Crystal  Space group  Functional  Remark  Top optical phonon [cm-1]
Ga3BNAs3  Cm, #8  PET-OMat-S (machine-learned potential)  without LO-TO splitting  802
CaAg2GeF8  Cmmm  PET-MAD-S 1.6 (machine-learned potential)  without LO-TO splitting  595
Cr2FeAl  F-43m  DFT-PBEsol  doubtful; without LO-TO splitting  396
Al3Ga2N5  C2/m, #12  DFT-PBEsol  without LO-TO splitting  658
Al3PdY3Si2  P-62m, #189  DFT-PBEsol  without LO-TO splitting  324
In3Mg4  Immm, #71  MACE-MPA-0 (machine-learned potential)  without LO-TO splitting  198
Ni2Co2Ru  C2/m, #12  DFT-PBEsol  without LO-TO splitting  279
PtAg8  I4/mmm  EAM (force field)  without LO-TO splitting  164
AlRuLa2O6  R-3, #148  SevenNet-0 (machine-learned potential)  without LO-TO splitting  667
Co3Ru5  P3m1, #156  DFT-PBEsol  without LO-TO splitting  296
Hf3Zn2  P4/mmm  DFT-PBEsol  without LO-TO splitting  176
ReMo2WSe8  Pm, #6  rVV10  without LO-TO splitting  306
CoIr2Sc3  P-3m1, #164  DFT (r2SCAN)  without LO-TO splitting  285
Pd3Mg2Sb  P-3m1, #164  DFT-PBEsol  without LO-TO splitting  272
Pd2TeSe6  P-31m  DFT-PBEsol  doubtful: it relaxed to a cell whose proportions differ from the given one's by over 8%; without LO-TO splitting  205
Sn2HfGeO8  Cmmm, #65  MACE-MPA-0 (machine-learned potential)  without LO-TO splitting  748